Simulation summary

Crystal & Space group & Theory & Fröhlich coupling α of the electrons & Binding of the electrons' large polaron [meV] & Mass of the electrons' large polaron [mₑ] & Fröhlich coupling α of the holes & Binding of the holes' large polaron [meV] & Mean energy of the longitudinal polar phonons [meV] \\
\hline
distrontium stannate (Sr2SnO4) & P42/ncm & r2SCAN meta-GGA & 2.04 & 120.4 & 0.596 & 5.05 & 312.7 & 57 \\